{"compound": "CTe2", "space_group": "Ibam, #72", "system": "at 6 GPa", "method": "HSE06+D3(BJ)", "calculated band gap [eV]": 0.00}
{"compound": "Bi2GeN2O2", "space_group": "P-3m1, #164", "method": "DFT-PBEsol", "strong-absorption onset (α = 10 μm⁻¹) [eV]": 1.980, "optical reflectance for 589 nm light [%]": 33.82, "index of refraction at 589 nm": 3.685, "imaginary part of the refractive index at 589 nm": 0.570, "index of refraction at 193 nm": 1.786, "imaginary part of the refractive index at 193 nm": 1.720}